{"compound": "KZn2Al2", "space_group": "I4/mmm", "method": "PET-OMat-S (machine-learned potential)", "remark": "doubtful: it relaxed to a cell whose proportions differ from the given one's by over 8%", "lowest optical phonon frequency at Γ (imaginary shown as negative) [cm-1]": 47.86}
{"compound": "In3AlAs3Bi", "space_group": "No. 38", "method": "DFT (PBEsol)", "lowest optical phonon frequency at Γ (imaginary shown as negative) [cm-1]": 10.88}
{"compound": "ZrHf3", "space_group": "No. 25", "system": "-2.4% biaxial strain in the (010) plane", "method": "PET-OMat-S (machine-learned potential)", "lowest optical phonon frequency at Γ (imaginary shown as negative) [cm-1]": 66.74}
{"compound": "Ga3InB2Sb6", "space_group": "No. 156", "method": "PET-OMAD-S (machine-learned potential)", "lowest optical phonon frequency at Γ (imaginary shown as negative) [cm-1]": 24.93}
{"compound": "Al2AsSb", "space_group": "R3m", "system": "+2.4% biaxial strain in the (10-10) plane", "method": "DFT-LDA", "lowest optical phonon frequency at Γ (imaginary shown as negative) [cm-1]": 62.98}
{"compound": "Ga4SbAs2P", "space_group": "No. 111", "method": "PBE+D3", "lowest optical phonon frequency at Γ (imaginary shown as negative) [cm-1]": 86.42}
{"compound": "CdCaCl4", "system": "nanosheet, -1.5% uniaxial strain in its plane, at right angles to a shortest lattice vector", "method": "PET-OMat-S (machine-learned potential)", "lowest optical phonon frequency at Γ (imaginary shown as negative) [cm-1]": 52.58}
{"compound": "diantimony tritelluride", "space_group": "No. 166", "method": "PBE+D3(BJ)", "lowest optical phonon frequency at Γ (imaginary shown as negative) [cm-1]": 51.82}
{"compound": "AgScO2", "space_group": "R-3m", "system": "on the lattice of AgInO2", "method": "SevenNet-0 (machine-learned potential)", "lowest optical phonon frequency at Γ (imaginary shown as negative) [cm-1]": 95.68}
{"compound": "TlScS2", "space_group": "No. 194", "system": "-1% biaxial strain in the (10-10) plane", "method": "DFT (PBEsol)", "lowest optical phonon frequency at Γ (imaginary shown as negative) [cm-1]": 36.89, "orientationally averaged electronic relative permittivity εr,∞": 9.487, "static refractive index n(0) averaged over directions": 3.080}
{"compound": "Li6NBr3", "space_group": "No. 225", "system": "at 4 GPa", "method": "DFT (PBEsol)", "lowest optical phonon frequency at Γ (imaginary shown as negative) [cm-1]": -194.8}
{"compound": "ZnMg3Si4As8", "space_group": "No. 1", "method": "MACE-MPA-0+D3(BJ) (machine-learned potential)", "lowest optical phonon frequency at Γ (imaginary shown as negative) [cm-1]": 57.88}